DFT results

Crystal & Space group & Method & Result \\
\hline
hexagonal Ce7Pt3 & #186 & DFT-r2SCAN & magnetization M 0.00 μB per atom \\
monoclinic C10H12N2O4Zn & #13 & r2SCAN+rVV10 & average atomic basin volume of nitrogen from Bader analysis 12.3 Å^3; average atomic basin volume of hydrogen from Bader analysis 5.0 Å^3; average atomic basin volume of zinc from Bader analysis 11.4 Å^3; average atomic basin volume of carbon from Bader analysis 8.8 Å^3; average atomic basin volume of oxygen from Bader analysis 16.9 Å^3 \\
Mg4In4Sn5 & I4/m & DFT-r2SCAN & atomic volume 24.6 Å³/atom \\
tetragonal ScIn2Al & #123 & DFT-r2SCAN & absolute value of eQV_zz/h at the indium nucleus 190 MHz; frequency of the uppermost In NQR line 31.5 MHz; EFG tensor eigenvalue V_zz for Al 2.06 ×10²¹ V/m²; η_Q(Al) 0.00; absolute value of eQV_zz/h at the aluminum nucleus 7.32 MHz; frequency of the uppermost Al NQR line 2.20 MHz \\
tetragonal Zr2AlSb3 & #115 & DFT-r2SCAN & interband ε_2 at 0.5 eV 27; interband ε_2 at 0.75 eV 19; interband ε_2 at 1 eV 16; interband ε_2 at 1.25 eV 15; interband ε_2 at 1.5 eV 13; interband ε_2 at 2 eV 13 \\
hexagonal Mn4GaGeC2 & #187 & DFT-r2SCAN & n(Mn 3d) per atom summed over filled states 5.7; occupied Mn 3d band centre relative to E_F -2.84 eV; n(Ga 4s) per atom summed over filled states 1.2; occupied Ga 4s band centre relative to E_F -6.69 eV; n(Ga 4p) per atom summed over filled states 2.3; occupied Ga 4p band centre relative to E_F -3.70 eV \\
tetragonal Sc5Ir4Pt & #123 & DFT-r2SCAN & perceptual lightness L* 78; CIELAB a* 3; b* 25; C* value in CIELAB color space 25 \\
monoclinic LaTiSiO5 & #15 & r2SCAN+U & n(La 5d) per atom summed over filled states 1.1; La 5d-band center vs. VBM (occupied states) -5.20 eV; n(La 4f) per atom summed over filled states 0.2; La 4f-band center vs. VBM (occupied states) -4.10 eV; n(Ti 3d) per atom summed over filled states 2.1; Ti 3d-band center vs. VBM (occupied states) -2.91 eV \\
triclinic Li3MnV(P2O7)2 & #1 & r2SCAN+U & atomic volume 11.8 Å³/atom \\
orthorhombic La2Au3Zn5 & #72 & DFT-r2SCAN & shortest Zn–Zn distance 2.54 Å; NN Au–Zn separation 2.57 Å; NN La–Au separation 3.26 Å \\
orthorhombic Y2Zn5Sn & #63 & DFT-r2SCAN & plasma frequency 3.25 eV; r.m.s. Fermi speed 4.76 ×10⁵ m/s; figure of merit ρ_0λ 24.7 ×10⁻¹⁶ Ω m²; ω_p,min 1.90 eV; plasma frequency along the direction where it is highest 4.58 eV; ρ × λ (best axis) 13.3 ×10⁻¹⁶ Ω m² \\
monoclinic C14H4O6 & #14 & DFT-HSE06 & calculated minimum vertical gap between the valence and conduction bands 2.50 eV; calculated fundamental gap including spin–orbit effects 2.48 eV \\